Calculated properties

Q: What does r2SCAN+rVV10 give for the (011) face of Li<sub>4</sub>Ba<sub>3</sub>Bi<sub>4</sub> (Immm, orthorhombic) (terminated by LiBa over Bi)?
A: The surface energy per unit area is 0.65 J m-2.

Task: estimate the DFT (r2SCAN) result for the (20-1) face of La<sub>2</sub>O(CN<sub>2</sub>)<sub>2</sub> (C2/c, monoclinic) (terminated by La over N).
Answer: calculated band gap energy at the crystal face 3.70 eV

Task: estimate the r2SCAN with HSE06 band edges result for a selenium vacancy defect in Ag<sub>2</sub>CdSiSe<sub>2</sub>S<sub>2</sub> (C2, monoclinic) (defect formation energy minimized over growth conditions).
Answer: defect formation energy E^f for a mid-gap Fermi level 2.08 eV

Q: What does r2SCAN+U give for the (2-21) face of CuNi<sub>9</sub>O<sub>10</sub> (P-1, triclinic) (terminated by CuNi<sub>9</sub>O<sub>10</sub> over CuNi<sub>9</sub>O<sub>10</sub>)?
A: The onset of empty surface states below the bulk CB edge is 0.15 eV and the isotropic surface stress f (tensile positive) is 4.4 N/m.

Task: estimate the r2SCAN+rVV10 result for the (110) face of Cs<sub>2</sub>HgO<sub>2</sub> (I4/mmm, tetragonal) (terminated by Cs<sub>2</sub>HgO<sub>2</sub> over Cs<sub>2</sub>HgO<sub>2</sub>).
Answer: surface energy per unit area 0.24 J m-2

Q: What does r2SCAN with HSE06 band edges give for an aluminum vacancy defect in CdAl<sub>4</sub>As<sub>4</sub>Se (R3m, rhombohedral) (3a (0, 0, 0.59)) (remark: further charges may be stable)?
A: The ZPL (e⁻ capture at q = 0) is 1.50 eV and the lattice reorganization energy λ (e⁻ capture, initial q = 0) is 1.40 eV.

Q: What does hybrid DFT (HSE06) give for the hydrogen interstitial in orthorhombic BiSbSe<sub>3</sub> (Pnma, orthorhombic)?
A: The transition level ε(+/-) measured from the VBM is 1.20 eV and the transition level ε(+/-) measured down from the CBM is 0.14 eV.

Task: estimate the DFT (r2SCAN) result for a random solid solution of (Gd<sub>x</sub>Y<sub>1−x</sub>)<sub>2</sub>Ti<sub>2</sub>O<sub>7</sub> (x = 0.375) (Fd-3m, cubic).
Answer: ΔH<sub>mix</sub> 0.1 meV atom⁻¹, mixing enthalpy interaction parameter 0.002 eV per shared site, crystallographic density D<sub>x</sub> 5.59 g cm⁻³ and relative volume deviation from Vegard's law 0.0 %

Task: estimate the r2SCAN with HSE06 band edges result for N on O's site in Ca2SnO4 (Pbam) (site 4g at 0.23 0.05 0).
Answer: number of unpaired spins in charge state +3 0.00, number of unpaired spins in charge state +2 1, number of unpaired spins in charge state +1 0.00, number of unpaired spins in charge state 0 1 and number of unpaired spins in charge state -1 0.00

Q: What does hybrid DFT (HSE06) give for Be on B's site in PKU-5 (Al4B6O15) (site 9b at 0.18 0.04 0.31) (remark: further charges may be stable)?
A: The transition level ε(0/-) measured from the VBM is 1.32 eV and the transition level ε(0/-) measured down from the CBM is 6.44 eV.

Q: What does r2SCAN+rVV10 give for the (107) face of Sr<sub>3</sub>Pd<sub>4</sub>Bi<sub>4</sub> (Immm, orthorhombic) (terminated by Pd over Pd and 2 Bi)?
A: The Δz of surface Pd (positive away from the slab center) is -0.49 Å.

Task: estimate the hybrid DFT (HSE06) result for oxygen at the phosphorus position in Be<sub>2</sub>SnGeP<sub>4</sub> (I-4, tetragonal).
Answer: transition level ε(+/0) measured from the VBM 0.50 eV, transition level ε(+/0) measured down from the CBM 1.13 eV, transition level ε(0/-) measured from the VBM 0.76 eV and transition level ε(0/-) measured down from the CBM 0.87 eV

Task: estimate the r2SCAN with HSE06 band edges result for Li on Sr's site in SrCa3Ge2 (Pmc21) (in the growth that favours it most).
Answer: defect formation energy E^f for a mid-gap Fermi level 0.55 eV

Task: estimate the DFT (r2SCAN) result for the (001) face of WMn<sub>2</sub>B<sub>4</sub> (Immm, orthorhombic) (terminated by Mn over B).
Answer: sphere-integrated magnetic moment of the topmost manganese atoms 3.17 μB

Task: estimate the PBE0 result for N on O's site in hexagonal La2O3 (P-3m1) (remark: the host may rearrange around N_O(+5); N_O(+5) may not be converged).
Answer: metastable transition level ε(6+/5+) measured from the VBM 0.66 eV

Task: estimate the DFT (r2SCAN) result for the (010) face of BiCuO<sub>2</sub> (C2/m, monoclinic) (terminated by BiCuO<sub>2</sub> over BiCuO<sub>2</sub>, from the bulk band edges).
Answer: conduction band minimum below the vacuum level 3.57 eV

Q: What does r2SCAN+rVV10 with HSE06 band edges give for arsenic at the selenium position in Mg<sub>2</sub>P<sub>2</sub>Se<sub>6</sub> (R-3, rhombohedral)?
A: The photoluminescence linewidth at room temperature for recombination of a conduction-band electron with the defect in charge state 0 is 0.36 eV.

Task: estimate the DFT (r2SCAN) result for a dilute solid solution of titanium in MnGaGe (P4/nmm, tetragonal) (remark: it replaces Mn).
Answer: enthalpy of solution at saturation 0.09 eV, volume difference relative to the pure host 2.9 Å³ per solute atom and magnetic moment m of the solute 0.3 μB

Task: estimate the r2SCAN+rVV10 with HSE06 band edges result for alpha-Mg<sub>3</sub>Sb<sub>2</sub>.
Answer: p-type doping limit above the VBM -0.51 eV and n-type Fermi-level limit below the conduction band edge -0.31 eV

Q: What does hybrid DFT (HSE06) give for the (011) face of LiLa<sub>2</sub>HO<sub>3</sub> (Immm, orthorhombic) (terminated by O over La, from the bulk band edges)?
A: The conduction band minimum below the vacuum level is 1.68 eV.

Task: estimate the r2SCAN+rVV10 result for the (10-10) surface of Sr3Te2Se (P-3m1) (ending in Sr (out of SrTe) over Te (out of SrTe) and SrSe).
Answer: Δz of surface Sr (positive away from the slab center) -0.63 Å

Q: What does r2SCAN with HSE06 band edges give for the hydrogen interstitial in ErCuS<sub>2</sub> (Pnma, orthorhombic) (defect formation energy minimized over growth conditions)?
A: The defect formation energy at the valence band maximum (q = +1) is 0.39 eV, the defect formation energy at the valence band maximum (q = 0) is 2.45 eV, the defect formation energy at the valence band maximum (q = -1) is 3.63 eV and the defect formation energy at the valence band maximum (q = -2) is 6.78 eV.

Task: estimate the hybrid DFT (HSE06) result for a vacancy of O next to a vacancy of Si in ZrSiO4 (I41/amd) (remark: v_O–v_Si(+2) can rearrange into a lower defect; the host may rearrange around v_O–v_Si(+2); v_O–v_Si can rearrange into a lower defect; v_Si(0) can rearrange into a lower defect; the host may rearrange around v_Si(0); v_Si can rearrange into a lower defect).
Answer: E<sub>b</sub> (isolated defects minus complex) for (Vac<sub>O</sub>-Vac<sub>Si</sub>)<sup>••</sup> formed from Vac<sub>O</sub><sup>••</sup> + Vac<sub>Si</sub><sup>×</sup> 3.14 eV

Task: estimate the DD-RSH-CAM result for Zr on Mg's site in Mg6ZrO8 (Fm-3m) (remark: The perfect crystal gains by a distortion that a defect or a carrier set off in another calculation, so it is probably unstable at 0 K, and these numbers are for the undistorted form).
Answer: transition level ε(2+/+) measured from the VBM 5.98 eV, transition level ε(2+/+) measured down from the CBM 2.14 eV, transition level ε(+/0) measured from the VBM 6.43 eV, transition level ε(+/0) measured down from the CBM 1.70 eV, transition level ε(0/-) measured from the VBM 6.97 eV and transition level ε(0/-) measured down from the CBM 1.16 eV